DFT results

Task: estimate the TASK result for silicon substituting for hafnium near the interface of amorphous HfO<sub>2</sub> on amorphous InGaZn<sub>4</sub>O<sub>7</sub> (layer: amorphous HfO<sub>2</sub>, distance from interface 1: 2.5 Å, bonded atoms: 7 O) (remark: one site in one model; shallow levels aren't counted; includes a wider rearrangement of the stack).
Answer: stable charge with the Fermi level at the VBM of amorphous InGaZn4O7 2 e and stable charge with the Fermi level at the CBM of amorphous InGaZn4O7 0.00 e